Cu2MgSiTeSe3 (Cm), at 300 K by r2SCAN meta-GGA => median mean free path of heat carriers 140 nm, median velocity of the phonons responsible for heat conduction 2.2 km s⁻¹, median lifetime of heat-carrying phonons 45 ps
SrMnTeO6 (P312), calculated at 600 K by r2SCAN+U => median mean free path of heat carriers 16 nm, median velocity of the phonons responsible for heat conduction 2.9 km s⁻¹, median lifetime of heat-carrying phonons 5.8 ps
Cu2ZnSiTeSe3 (Cm), calculated at 600 K by r2SCAN meta-GGA => median mean free path of heat carriers 64 nm, median velocity of the phonons responsible for heat conduction 2.3 km s⁻¹, median lifetime of heat-carrying phonons 23 ps
La3BeScS7 (P6_3), calculated at 300 K by r2SCAN meta-GGA => median mean free path of heat carriers 38 nm, median velocity of the phonons responsible for heat conduction 2.4 km s⁻¹, median lifetime of heat-carrying phonons 15 ps
Ca2HfO4 (Pbam), at 300 K by r2SCAN meta-GGA => median mean free path of heat carriers 26 nm, median velocity of the phonons responsible for heat conduction 3.2 km s⁻¹, median lifetime of heat-carrying phonons 8.6 ps
BiVO(PO4) (P-1), calculated at 600 K by r2SCAN+U => median mean free path of heat carriers 27 nm, median velocity of the phonons responsible for heat conduction 2.5 km s⁻¹, median lifetime of heat-carrying phonons 10 ps
InS (C2/m), at 600 K by r2SCAN+rVV10 => median mean free path of heat carriers 16 nm, median velocity of the phonons responsible for heat conduction 2.1 km s⁻¹, median lifetime of heat-carrying phonons 6.6 ps
zircon-type GdVO4, calculated at 300 K by r2SCAN meta-GGA => median mean free path of heat carriers 39 nm, median velocity of the phonons responsible for heat conduction 3.1 km s⁻¹, median lifetime of heat-carrying phonons 11 ps
Ba2MgSi2O7 (P-421m), at 600 K by r2SCAN meta-GGA => median mean free path of heat carriers 18 nm, median velocity of the phonons responsible for heat conduction 2.6 km s⁻¹, median lifetime of heat-carrying phonons 7.0 ps
Ca2MgTeO6 (P2_1/c), calculated at 300 K by r2SCAN meta-GGA => median mean free path of heat carriers 39 nm, median velocity of the phonons responsible for heat conduction 3.8 km s⁻¹, median lifetime of heat-carrying phonons 8.6 ps
Yb(SeO3)Cl (Pnma), at 300 K by r2SCAN meta-GGA => median mean free path of heat carriers 13 nm, median velocity of the phonons responsible for heat conduction 2.2 km s⁻¹, median lifetime of heat-carrying phonons 4.7 ps
CrTi2S6 (C2/m), calculated at 300 K by r2SCAN+rVV10 => median mean free path of heat carriers 52 nm, median velocity of the phonons responsible for heat conduction 3.5 km s⁻¹, median lifetime of heat-carrying phonons 13 ps
CaCuGe2O6 (P2_1/c), calculated at 300 K by r2SCAN meta-GGA => median mean free path of heat carriers 23 nm, median velocity of the phonons responsible for heat conduction 2.9 km s⁻¹, median lifetime of heat-carrying phonons 6.6 ps
Sr2CaS3 (Immm), calculated at 600 K by r2SCAN+rVV10 => median mean free path of heat carriers 23 nm, median velocity of the phonons responsible for heat conduction 2.8 km s⁻¹, median lifetime of heat-carrying phonons 7.6 ps
AgPd2S3 (P-3m1), calculated at 600 K by r2SCAN meta-GGA => median mean free path of heat carriers 3.1 nm, median velocity of the phonons responsible for heat conduction 1.7 km s⁻¹, median lifetime of heat-carrying phonons 2.0 ps
BaCaAg2As2 (P-3m1), at 300 K by r2SCAN+rVV10 => median mean free path of heat carriers 16 nm, median velocity of the phonons responsible for heat conduction 2.0 km s⁻¹, median lifetime of heat-carrying phonons 7.3 ps
Ce3BeCrS7 (P63), at 600 K by r2SCAN meta-GGA => median mean free path of heat carriers 22 nm, median velocity of the phonons responsible for heat conduction 2.4 km s⁻¹, median lifetime of heat-carrying phonons 8.5 ps
PdGeF6 (R-3), at 300 K by r2SCAN meta-GGA => median mean free path of heat carriers 44 nm, median velocity of the phonons responsible for heat conduction 3.1 km s⁻¹, median lifetime of heat-carrying phonons 14 ps
Li6TeO6 (R-3), at 300 K by r2SCAN meta-GGA => median mean free path of heat carriers 24 nm, median velocity of the phonons responsible for heat conduction 4.6 km s⁻¹, median lifetime of heat-carrying phonons 4.7 ps
LaCr3(BO3)4 (R32), calculated at 600 K by r2SCAN+U => median mean free path of heat carriers 8.4 nm, median velocity of the phonons responsible for heat conduction 3.0 km s⁻¹, median lifetime of heat-carrying phonons 2.8 ps
CrSn(PO4)2 (P2_1/m), calculated at 600 K by r2SCAN+U => median mean free path of heat carriers 16 nm, median velocity of the phonons responsible for heat conduction 2.8 km s⁻¹, median lifetime of heat-carrying phonons 5.3 ps
Mn3PSe8 (R-3m), at 300 K by r2SCAN+rVV10 => median mean free path of heat carriers 79 nm, median velocity of the phonons responsible for heat conduction 2.4 km s⁻¹, median lifetime of heat-carrying phonons 25 ps
Ba2MgSbAs (Cmc21), at 300 K by r2SCAN+rVV10 => median mean free path of heat carriers 27 nm, median velocity of the phonons responsible for heat conduction 1.7 km s⁻¹, median lifetime of heat-carrying phonons 14 ps
MgSnF6 (R-3), calculated at 300 K by r2SCAN meta-GGA => median mean free path of heat carriers 19 nm, median velocity of the phonons responsible for heat conduction 2.7 km s⁻¹, median lifetime of heat-carrying phonons 6.3 ps
Na2Cu3Ge4O12 (P-1), calculated at 300 K by r2SCAN meta-GGA => median mean free path of heat carriers 18 nm, median velocity of the phonons responsible for heat conduction 2.5 km s⁻¹, median lifetime of heat-carrying phonons 7.0 ps
LaAsP4 (P2_1/m), calculated at 600 K by r2SCAN meta-GGA => median mean free path of heat carriers 25 nm, median velocity of the phonons responsible for heat conduction 2.5 km s⁻¹, median lifetime of heat-carrying phonons 8.2 ps
SrRhGe3 (I4mm), at 300 K by r2SCAN meta-GGA => median mean free path of heat carriers 14 nm, median velocity of the phonons responsible for heat conduction 2.1 km s⁻¹, median lifetime of heat-carrying phonons 6.5 ps
SrBiF7 (P21/m), at 300 K by r2SCAN meta-GGA => median mean free path of heat carriers 1.8 nm, median velocity of the phonons responsible for heat conduction 1.5 km s⁻¹, median lifetime of heat-carrying phonons 1.3 ps
orthorhombic BaGeO3, calculated at 300 K by r2SCAN meta-GGA => median mean free path of heat carriers 16 nm, median velocity of the phonons responsible for heat conduction 2.0 km s⁻¹, median lifetime of heat-carrying phonons 7.7 ps
YMgAlS4 (Imma), calculated at 300 K by r2SCAN meta-GGA => median mean free path of heat carriers 100 nm, median velocity of the phonons responsible for heat conduction 3.3 km s⁻¹, median lifetime of heat-carrying phonons 28 ps
Sr2Zr3O8 (C2/m), calculated at 600 K by r2SCAN meta-GGA => median mean free path of heat carriers 23 nm, median velocity of the phonons responsible for heat conduction 3.0 km s⁻¹, median lifetime of heat-carrying phonons 7.0 ps
MgScGaO4 (Imma), calculated at 600 K by r2SCAN meta-GGA => median mean free path of heat carriers 68 nm, median velocity of the phonons responsible for heat conduction 4.5 km s⁻¹, median lifetime of heat-carrying phonons 12 ps